DFT results

| crystal | space group | case | theory | remark | isotropic ¹⁴N hfcc [MHz] | axial part b of the ¹⁴N hyperfine interaction (A∥ = a_iso + 2b) [MHz] | ¹⁴N nuclear quadrupole coupling constant [MHz] | electric field gradient asymmetry parameter | site spin magnetisation (Voronoi-cell integration) [electrons] | s-orbital spin population in the atom's PAW sphere [electrons] |
|---|---|---|---|---|---|---|---|---|---|---|
| wurtzite GaN | P63mc | Cd on Ga's site next to F on N's site, charge 0, spin 1/2, about C1 symmetry, nucleus: N with 4 Ga at 1.93 to 1.95 Å, 1.94 Å from the atom with the most spin, the lower in isotropic coupling's size of 2 such | hybrid DFT (HSE06) | this charge is never the stable one | 30.5 | 3.03 | -0.22 | 0.42 | 0.069 | 0.010 |